First-principles data

When Ga5CuSe8 (P-42m, #111) is calculated with DD-r2SCANH with spin-orbit coupling, the excess of the least direct gap over the band gap by DD-r2SCANH is 0.07 eV.

When Rb2S5 (C2, #5) is calculated with DD-r2SCANH with spin-orbit coupling, the excess of the least direct gap over the band gap by DD-r2SCANH is 0.13 eV.

When calciotantite (Ta4CaO11) is calculated with DD-r2SCANH with spin-orbit coupling, the excess of the least direct gap over the band gap by DD-r2SCANH is 0.16 eV.

When Sn8Ga5KO16 (I-4, #82) is calculated with DD-r2SCANH with spin-orbit coupling, the excess of the least direct gap over the band gap by DD-r2SCANH is 0.08 eV.

We ran DD-r2SCANH with spin-orbit coupling on CaCs2SiO4 (I-4, #82) and found that its excess of the least direct gap over the band gap by DD-r2SCANH is 0.00 eV.

We ran DD-r2SCANH with spin-orbit coupling on PbO (P2_1/c, #14) and found that its excess of the least direct gap over the band gap by DD-r2SCANH is 0.14 eV.

We ran DD-r2SCANH with spin-orbit coupling on HfPbO3 (R3m, #160) and found that its excess of the least direct gap over the band gap by DD-r2SCANH is 0.00 eV.

We ran DD-r2SCANH on KHCl2 (R-3m) and found that its excess of the least direct gap over the band gap by DD-r2SCANH is 0.00 eV.

When LiAlW2N4 (P-3m1) is calculated with DD-r2SCANH with spin-orbit coupling, the excess of the least direct gap over the band gap by DD-r2SCANH is 0.33 eV.

We ran DD-r2SCANH with spin-orbit coupling on Sn3BaS4 (R3m, #160) and found that its excess of the least direct gap over the band gap by DD-r2SCANH is 0.00 eV.

When NbTaBaO6 (P-1, #2) is calculated with DD-r2SCANH with spin-orbit coupling, the excess of the least direct gap over the band gap by DD-r2SCANH is 0.59 eV.

When BiCs3O3 (P2_13, #198) is calculated with DD-r2SCANH with spin-orbit coupling, the excess of the least direct gap over the band gap by DD-r2SCANH is 0.00 eV.

We ran DD-r2SCANH with spin-orbit coupling on Sr3O2I2 (C2/m, #12) and found that its excess of the least direct gap over the band gap by DD-r2SCANH is 0.00 eV.

When Al7LiSi2N10 (P2_1, #4) is calculated with DD-r2SCANH, the excess of the least direct gap over the band gap by DD-r2SCANH is 0.17 eV.

When Ga2LiNaTe4 (I-4, #82) is calculated with DD-r2SCANH with spin-orbit coupling, the excess of the least direct gap over the band gap by DD-r2SCANH is 0.09 eV.

When CdO (P42/mnm) is calculated with DD-r2SCANH with spin-orbit coupling, the excess of the least direct gap over the band gap by DD-r2SCANH is 0.00 eV.

We ran DD-r2SCANH with spin-orbit coupling on Sn2BF6I (P1, #1) and found that its excess of the least direct gap over the band gap by DD-r2SCANH is 0.14 eV.

We ran DD-r2SCANH with spin-orbit coupling on Mo2ScLiO8 (P-3m1, #164) and found that its excess of the least direct gap over the band gap by DD-r2SCANH is 0.02 eV.

We ran DD-r2SCANH with spin-orbit coupling on β-CuSCN (P6_3mc, #186) and found that its excess of the least direct gap over the band gap by DD-r2SCANH is 0.49 eV.

When Ca2Ti3O8 (C2/m) is calculated with DD-r2SCANH, the excess of the least direct gap over the band gap by DD-r2SCANH is 0.21 eV.

When SnSiO4 (I41/a) is calculated with DD-r2SCANH with spin-orbit coupling, the excess of the least direct gap over the band gap by DD-r2SCANH is 0.06 eV.

We ran DD-r2SCANH with spin-orbit coupling on CaSnN2 (R-3m) and found that its excess of the least direct gap over the band gap by DD-r2SCANH is 0.06 eV.

When RhAlO3 (R3m, #160) is calculated with DD-r2SCANH with spin-orbit coupling, the excess of the least direct gap over the band gap by DD-r2SCANH is 0.06 eV.

When CsClF (I4/mmm) is calculated with DD-r2SCANH with spin-orbit coupling, the excess of the least direct gap over the band gap by DD-r2SCANH is 0.01 eV.